Computed values

With r2SCAN+rVV10, we obtain for orthorhombic silver magnesium telluride AgMgTe2 (space group Amm2, #38) a density of states at the Fermi energy of 0.39 per eV per atom.
With DFT (r2SCAN), we obtain for trigonal barium bismuth scandium oxide Ba3BiSc2O9 (space group P-3m1, #164) a density of states at the Fermi energy of 0.32 per eV per atom.
Calculations on tetragonal yttrium nickel germanide YNi2Ge3 (space group I4/mmm, #139) with DFT (r2SCAN) yield a density of states at the Fermi energy of 0.48 per eV per atom.
Calculations on tetragonal La-Cu-Ga-Sn compound La2Cu3Ga4Sn (space group P-4m2, #115) with DFT (r2SCAN) yield a density of states at the Fermi energy of 0.37 per eV per atom.
Calculations on LaScSi (space group I4/mmm) with DFT (r2SCAN) yield a density of states at the Fermi energy of 0.55 per eV per atom.
With DFT (r2SCAN), we obtain for tetragonal Ca-Au compound Ca2Au3 (space group P4/mbm, #127) a density of states at the Fermi energy of 0.33 per eV per atom.
Calculations on tetragonal Sc-Ir-Al compound ScIr2Al2 (space group P4/mbm, #127) with DFT (r2SCAN) yield a density of states at the Fermi energy of 0.44 per eV per atom.
Calculations on tetragonal Ba-Ag-Au compound Ba5AgAu2 (space group I4/mcm, #140) with DFT (r2SCAN) yield a density of states at the Fermi energy of 0.77 per eV per atom.
Calculations on tetragonal Ti-W-Ru compound Ti2WRu (space group P4/mmm, #123) with DFT (r2SCAN) yield a density of states at the Fermi energy of 0.72 per eV per atom.
Calculations on LaMn2PN (space group Cmcm) with DFT (r2SCAN) yield a density of states at the Fermi energy of 0.42 per eV per atom.
With DFT (r2SCAN), we obtain for Au7Al (space group Fm-3m) a density of states at the Fermi energy of 0.28 per eV per atom.
With DFT (r2SCAN), we obtain for tetragonal erbium cadmium germanide Er2CdGe2 (space group P4/mbm, #127) a density of states at the Fermi energy of 0.27 per eV per atom.
With r2SCAN+rVV10, we obtain for hexagonal radium calcium arsenide RaCaAs2 (space group P-6m2, #187) a density of states at the Fermi energy of 0.016 per eV per atom.
With DFT (r2SCAN), we obtain for tetragonal Ti-In-Al compound Ti5InAl4 (space group P4/mmm, #123) a density of states at the Fermi energy of 0.79 per eV per atom.
Calculations on orthorhombic La-Ni compound La3Ni (space group Pnma, #62) with DFT (r2SCAN) yield a density of states at the Fermi energy of 1.08 per eV per atom.
Calculations on orthorhombic Hf-Ni-Al compound HfNiAl4 (space group Cmcm, #63) with DFT (r2SCAN) yield a density of states at the Fermi energy of 0.29 per eV per atom.
Calculations on Hf2Ni9Ga (space group P4/mmm) with DFT (r2SCAN) yield a density of states at the Fermi energy of 0.39 per eV per atom.
With r2SCAN+rVV10, we obtain for orthorhombic Ni-Cu-Bi compound Ni2CuBi4 (space group Cmcm, #63) a density of states at the Fermi energy of 0.36 per eV per atom.
Calculations on monoclinic Pt-Ag-Au compound PtAg2Au (space group C2/m, #12) with DFT (r2SCAN) yield a density of states at the Fermi energy of 0.34 per eV per atom.
With DFT (r2SCAN), we obtain for TaVMo6 (space group P4/mmm) a density of states at the Fermi energy of 0.48 per eV per atom.
Calculations on tetragonal calcium tin arsenide Ca2SnAs2 (space group P4/mbm, #127) with r2SCAN+rVV10 yield a density of states at the Fermi energy of 0.60 per eV per atom.
With DFT (r2SCAN), we obtain for Pd5Cu2Au (space group Immm) a density of states at the Fermi energy of 0.89 per eV per atom.
Calculations on orthorhombic lanthanum platinum germanide La5PtGe2 (space group Pbam, #55) with DFT (r2SCAN) yield a density of states at the Fermi energy of 0.62 per eV per atom.
Calculations on cubic iron nickel ruthenium germanide FeNiRuGe (space group F-43m, #216) with DFT (r2SCAN) yield a density of states at the Fermi energy of 1.18 per eV per atom.